- TaIr4Ge in I4/mmm, (001) surface: r2SCAN surface energy 0.4 J/m²
- In3Hf6N4 in R3m: r2SCAN magnetic moment 0.0 μB per atom
- Sc3Ni8Pt in R3m: r2SCAN bulk modulus 169 GPa
- Ga4RhN5 in P-4m2: r2SCAN formation energy -0.4 eV per atom
- TiV₂Tc₂ in P4/mmm: r2SCAN magnetic moment 0.0 μB per atom
- W(AsO₃)(AsO₄) in C2, species: O2, start: crystal: r²SCANh mass that the first step gives off as O2 3.6 %
- Cs₂TiTe₃ in Cmcm, (201) surface: r²SCAN+rVV10 surface energy 0.2 J/m²
- TiCd2 in P-3m1, face: (0 0 1): PBEsol mean surface energy of the equilibrium shape 0.87 J/m², share of the equilibrium shape on its main form of face 61 %, flatness of the equilibrium shape 1, elongation of the equilibrium shape 1.12, sphericity of the equilibrium shape 0.90, formation energy of a 5 nm particle 0.196 eV per atom
- Ni₆IrAl₆Si₂ in R3m, no spin: r2SCAN density 6.83 g/cm³, cohesive energy 5.03 eV/atom, states at Fermi level 0.394 per eV per atom
- Cu₂CdSnTe₃Se in Cm, (010) surface: r2SCAN adsorption energy of whole H2 in r2SCAN -0.07 eV
- Na₂SrGeS₄ in Fmm2: HSEsol calculated band gap 3.5 eV; vs expt.: Na2SrGeS4 (trigonal): band gap = 3.8 eV
- MgHg₃SeS₃ in Pmm2: r²SCAN+rVV10 binding energy of a hydrogen-like donor 3.3 meV, orbital radius of a hydrogen-like donor 131.1 Å, static permittivity that screens a point charge 16.8
- Sr₂BeO₃ in Cmce, (011) surface: r²SCAN+rVV10 surface energy 1.0 J/m²
- In₁₉P₁₄Te₇ in P31m: r²SCAN+rVV10 magnetic moment 0.0 μB per atom
- Cs₂CoO₄ in Pnma: r2SCAN density 4.42 g/cm³, cohesive energy 3.71 eV/atom
- MoMnP in P6̄2m: r2SCAN magnetic moment 0.0 μB per atom
- Mg2ReN3 in C2/m: r2SCAN (remark: the magnetic order is undecided) largest atomic moment 0.18 μB, magnetisation 0.00 T, size of the spin polarisation at Fermi level 0.00 %, lead of parallel spins over the best other order 0.0 meV per magnetic atom
- Tl2WO6 in P321: r²SCAN+rVV10 calculated band gap 1.6 eV
- Ag₅Bi₄S₉ in I4/mmm, (110) surface: r²SCAN+rVV10 surface energy 0.5 J/m²
- BaMgCu in P4/nmm: r2SCAN formation energy 0.0 eV per atom
- BaMgTe2 in Fdd2: r²SCAN+rVV10 volume 37 Å³ per atom
- Rb₃RhIrI₉ in P6̄m2: HSE06 calculated band gap 1.8 eV
- La₂₁As₁₆Te₈ in P3̄m1: r²SCAN+rVV10 bulk modulus 46 GPa
- GdPaO₄ in P4/mmm: r2SCAN magnetic moment 0.0 μB per atom
- BaLa₉Al₂N₈ in P4mm: PBEsol magnetic moment 0.0 μB per atom
- VAs₂O₅ in C2/c: r²SCAN+U largest atomic moment 0.69 μB, magnetisation 0.00 T, lead of parallel spins over the best other order -16 meV per magnetic atom
- Sn₃Sb₂SeI₄ in R3m, (112̄0) surface: r²SCAN+rVV10 surface energy 0.3 J/m²
- CuZn7Ta16O48 in C2/m, (010) surface: r2SCAN surface energy 1.1 J/m²
- NiAs-type PtSn in P6₃/mmc, (112̄0) surface: RPBE adsorption energy of H by RPBE -0.24 eV, adsorption energy of CO by RPBE -0.72 eV, adsorption energy of H less that of CO by RPBE 0.48 eV
- AgCu4ZnO8 in Cm: r2SCAN formation energy -0.6 eV per atom
- Pb₂ZnSi₂O₇ in Fddd: r2SCAN electronic permittivity by r2SCAN 3.76
- Tb5Ag2Sb in I4/mcm, (310) surface: r²SCAN+rVV10 surface energy 1.2 J/m²